First-principles data

formula; system; theory; remark; result
amorphous SiO2 with 4.1 OH per nm²; "reaction O-H* + RuO4 → O-RuO3(OH)* at a full inhibitor layer of (dimethylamino)dimethyl(octyl)silane (bound by SiMe2(nOct)(NMe2) + H* → SiC10H23* + C2H7N; 2.8 per nm²), less one molecule per cell,, 1.45 nm² cell, gas at 10 Pa"; transition-state theory on optB88-vdW//r2SCAN+rVV10; "not checked against measurements; an unconfirmed saddle; one patch of a glass that a learned potential made; the product can fall back, so it assumes a further step that takes 1 s; the reference layer relaxed to a lower form; the slab has a lower form; with estimated vibrations"; "log10 of the net rate per site in s⁻¹, ignoring competing reactions (150 °C) -21.8; log10 of the net rate per site in s⁻¹, ignoring competing reactions (250 °C) -19.9; log10 of the net rate per site in s⁻¹, ignoring competing reactions (350 °C) -18.7"
bare W(110) slab; "reaction WF6 → WF5* + F* at a full inhibitor layer of acetic acid (bound by AcOH → C2H3O2* + ½ H2; 7.4 per nm²), 1.48 nm² supercell, gas pressure 10 Pa"; transition-state theory on r2SCAN+rVV10; "not checked against measurements; from a constrained structure, not a true saddle; the adsorbed precursor is ionized, so this holds only at about one per cell; the inhibitors move aside, over an unknown barrier; the product can fall back, so it assumes a further step that takes 1 s; the top may be a constrained point on the way into the layer; with estimated vibrations"; "log10 of the net rate per site in s⁻¹, ignoring competing reactions (250 °C) -18.5; log10 of the net rate per site in s⁻¹, ignoring competing reactions (400 °C) -14.5; log10 of the net rate per site in s⁻¹, ignoring competing reactions (550 °C) -13.2"
amorphous HfO₂ surface bearing 6.7 OH groups per nm²; "reaction HfCl4 → HfCl3* + Cl* at a full inhibitor layer of 1-hexyne (bound by BuCCH + OH* → C6H9* + H2O; 5.0 per nm²), less one molecule per cell,, 1.19 nm² supercell, gas pressure 10 Pa"; transition-state theory on optB88-vdW//r2SCAN+rVV10; "not checked against measurements; from a constrained structure, not a true saddle; one patch of a glass that a learned potential made; the product can fall back, so it assumes a further step that takes 1 s; the top may be a constrained point on the way into the layer; with estimated vibrations"; "log10 of the net rate per site in s⁻¹, ignoring competing reactions (150 °C) 1.1; log10 of the net rate per site in s⁻¹, ignoring competing reactions (250 °C) -1.4; log10 of the net rate per site in s⁻¹, ignoring competing reactions (350 °C) -3.3"
bare Cu(111) slab; "reaction Hf(NMe2)4 → C8H23HfN4* + H* (by C-H scission; Hf(NMe2)4 = tetrakis(dimethylamido)hafnium) at a full inhibitor layer of octylphosphonic acid (bound by OctPO3H2 → PC8H18O3* + ½ H2; 5.4 per nm²), less one molecule per cell,, 1.48 nm² supercell, gas pressure 10 Pa"; transition-state theory on rev-vdW-DF2//r2SCAN+rVV10; "not checked against measurements; from a constrained structure, not a true saddle; the final products' energy is unknown; the inhibitors move aside, over an unknown barrier; the reference layer relaxed to a lower form; with estimated vibrations"; "log10 of the net rate per site in s⁻¹, ignoring competing reactions (150 °C) -61.6; log10 of the net rate per site in s⁻¹, ignoring competing reactions (250 °C) -50.8; log10 of the net rate per site in s⁻¹, ignoring competing reactions (350 °C) -43.5"
bare (100) face of TiN; reaction Ru(EtCp)(NC4H4) → Ru(NC4H4)* + EtCp* (Ru(EtCp)(NC4H4) = (ethylcyclopentadienyl)(pyrrolyl)ruthenium), 1.16 nm² supercell, gas pressure 10 Pa; transition-state theory on r2SCAN+rVV10; "this method missed its lab check on sticking probabilities; a lower, reacted state exists; crowded by its periodic images; the product can fall back, so it assumes a further step that takes 1 s; with estimated vibrations"; "log10 of the net rate per site in s⁻¹, ignoring competing reactions (150 °C) -16.5; log10 of the net rate per site in s⁻¹, ignoring competing reactions (250 °C) -10.8; log10 of the net rate per site in s⁻¹, ignoring competing reactions (350 °C) -7.1; log10 of the net rate per site in s⁻¹, ignoring competing reactions (450 °C) -5.5"